Simulation summary

1. V15Rh (space group Pm-3m): r²SCAN lattice constant a 5.955 Å
2. orthorhombic perovskite ytterbium chromite, F atom occupying an O lattice site (FO) (5-fold site), 1/24 substitution: PBEsol lattice constant a 5.536 Å, lattice constant b 7.397 Å, lattice constant c 5.126 Å, mean distance from the doped site to its 2 nearest neighbours 2.090 Å, change in volume per atom 0.906 %
3. cubic Ni1 Pd7 (space group Fm-3m), Pt atom occupying a Ni lattice site (PtNi), 1/4 substitution: PBEsol lattice constant a 7.697 Å, mean distance from the doped site to its 12 nearest neighbours 2.754 Å, change in volume per atom 0.818 %
4. BaAuP (space group P63/mmc), Sn substituting for P, 25% Sn: r²SCAN lattice constant a 4.511 Å, lattice constant c 9.351 Å, mean distance from the doped site to its 3 nearest neighbours 2.604 Å, change in volume per atom 6.510 %